At the r2SCAN+rVV10 level, CoBa2I6 in C2/m shows a minimum optical phonon frequency ω$_{min}$ at the Γ point (imaginary modes negative) of -84.41 1/cm.